- Sr₂PtO₄ in Cmmm: DFT-PBEsol average volume per atom 17 Å³/atom
- VTi₃C₄ in Cmmm: PET-OMat-S (machine-learned potential) average volume per atom 10 Å³/atom
- NaLiSrSiO₄ in I4̄, -1% biaxial strain in the (001) plane: DFT-PBEsol average volume per atom 12 Å³/atom
- Zr₂RuCo₃ in R3̄m: DFT-r2SCAN (remark: doubtful: the cells may be in different spin or electronic states, so their differences needn't come from the stated change) average volume per atom 14 Å³/atom